ordered SrMn₂Si₁.₅Ge₀.₅ (Amm2, orthorhombic) by SevenNet-l3i5 (machine-learned potential) (remark: doubtful: it relaxed to a cell whose proportions differ from the given one's by over 8%) => G_Hill 43.16 GPa, VRH-averaged elastic modulus E 104.5 GPa, largest normal-mode wavenumber at the simulation cell's Brillouin-zone center 340.3 1/cm, energy of mixing ΔE_mix (reference states: SrMn₂Ge₂ and SrMn₂Si₂, both in space group I4/mmm) -1.076 meV per atom, Voigt-Reuss-Hill Poisson ratio ν_VRH 0.210, longitudinal wave velocity of the polycrystalline aggregate 4.841 km/s
Mg₂SiO₄ (P-3m1, trigonal) by DFT-r2SCAN => G_Hill 74.29 GPa, VRH-averaged elastic modulus E 186.1 GPa, elastic stiffness coefficient c11 187.2 GPa, elastic stiffness coefficient c12 82.03 GPa, elastic stiffness coefficient c13 65.45 GPa, elastic stiffness coefficient c33 362.7 GPa [measured: Mg2SiO4 (forsterite, Pnma): Young's modulus = 201.39 GPa; Mg2SiO4 (gamma): shear modulus = 119 GPa]
ZrSn2S4Se2 (C2/m) by PET-MAD-S 1.6+D3(BJ) (machine-learned potential) => G_Hill 20.11 GPa, VRH-averaged elastic modulus E 50.61 GPa, Voigt-Reuss-Hill Poisson ratio ν_VRH 0.258
Al₄AgLaGe₂ (R-3m, rhombohedral) by PET-OMat-S (machine-learned potential) => G_Hill 27.69 GPa, VRH-averaged elastic modulus E 73.59 GPa, elastic stiffness coefficient c11 117.2 GPa, elastic stiffness coefficient c12 49.78 GPa, elastic stiffness coefficient c13 50.03 GPa, elastic stiffness coefficient c33 110.4 GPa
Zr4CoPt (P4/mcc) by EAM (force field) => G_Hill 28.63 GPa, VRH-averaged elastic modulus E 79.99 GPa, elastic stiffness coefficient c11 152.7 GPa, elastic stiffness coefficient c12 133.1 GPa, elastic stiffness coefficient c13 106.9 GPa, elastic stiffness coefficient c33 168.1 GPa
NiIrO₄ (P2/c, monoclinic) by DFT-PBEsol (remark: doubtful) => G_Hill 96.93 GPa, VRH-averaged elastic modulus E 252.8 GPa, Voigt-Reuss-Hill Poisson ratio ν_VRH 0.304, longitudinal wave velocity of the polycrystalline aggregate 6.146 km/s, transverse acoustic velocity vT in polycrystalline form 3.261 km/s, ΘD (elastic) 511.2 K
Ta5Pd (Cmmm) by MACE-MPA-0 (machine-learned potential) => G_Hill 53.58 GPa, VRH-averaged elastic modulus E 148.1 GPa, largest normal-mode wavenumber at the simulation cell's Brillouin-zone center 158.4 1/cm, Voigt-Reuss-Hill Poisson ratio ν_VRH 0.382, longitudinal wave velocity of the polycrystalline aggregate 4.217 km/s, transverse acoustic velocity vT in polycrystalline form 1.843 km/s
Fe₃As (P6₃/mmc, hexagonal) by MACE-MPA-0 (machine-learned potential) => G_Hill 22.27 GPa, VRH-averaged elastic modulus E 62.84 GPa, elastic stiffness coefficient c11 188.5 GPa, elastic stiffness coefficient c12 132.7 GPa, elastic stiffness coefficient c13 62.30 GPa, elastic stiffness coefficient c33 180.7 GPa